{"formula": "AgLa3Mg2", "sg": "Cmmm", "xc": "r²SCAN", "number of electrons in occupied 5d states per La atom": 2.6, "EF-referenced center of mass of the occupied La 5d partial DOS [eV]": -1.27, "number of electrons in occupied 4f states per La atom": 0.1, "EF-referenced center of mass of the occupied La 4f partial DOS [eV]": -0.85, "number of electrons in occupied 4d states per Ag atom": 9.7, "EF-referenced center of mass of the occupied Ag 4d partial DOS [eV]": -5.01}